First-principles data

* La3NiO [Pnma, orthorhombic]: r2SCAN formation energy -1.4 eV atom⁻¹
* B6MgTa2 [R-3m, rhombohedral]: r2SCAN formation energy -0.7 eV atom⁻¹
* F8SSi [P1, triclinic]: r²SCAN+rVV10 formation energy -2.5 eV atom⁻¹
* MgO2Zn [P-4m2, tetragonal]: HSE06 formation energy -2.1 eV atom⁻¹
* Al6CaLa3O10Si6Th4 [R3m, rhombohedral]: r2SCAN formation energy -2.3 eV atom⁻¹
* Br2Zn [Ibam, orthorhombic]: HSE06+D3 formation energy -1.0 eV atom⁻¹; vs experiment: Br2Zn (I41/acd): formation enthalpy = -328 kJ/mol (298 K)
* Al3Mn4Ni2 [I4/mmm, tetragonal]: r2SCAN formation energy -0.4 eV atom⁻¹
* CsCuS3Te [P213, cubic]: r²SCAN+rVV10 formation energy -0.5 eV atom⁻¹